Calculated properties

HSE06 with spin–orbit coupling gives the interface of Ga0.8125Al0.1875As with Ge (substrate: GaAs(110)) a VBO (Ga0.8125Al0.1875As relative to Ge) of -0.722 eV, a computed Eg(Al0.1875Ga0.8125As) of 1.534 eV and a computed Eg(Ge) of 0.711 eV. HSE06 with spin–orbit coupling gives the interface of AlSb0.4375As0.5625 with Al0.75Ga0.25As0.625Sb0.375 (substrate: InP(001)) a CBO (Al0.75Ga0.25As0.625Sb0.375 relative to AlSb0.4375As0.5625) of 0.101 eV, a VBO (AlSb0.4375As0.5625 relative to Al0.75Ga0.25As0.625Sb0.375) of -0.126 eV, a computed Eg(AlAs0.5625Sb0.4375) of 1.553 eV and a computed Eg(Al0.75Ga0.25As0.625Sb0.375) of 1.528 eV. r2SCAN+rVV10 predicts that I4/mmm Rb2HgO2(001)/I-42d CuPN2(101) has a work of separation per unit area of 0.86 J/m², a shortest nearest-neighbor distance across the interface of 1.87 angstrom and an interfacial dipole shift of -3.13 eV. r2SCAN+rVV10 gives the Al(111)/SrVO3(110) interface an interfacial distance of 1.65 angstrom.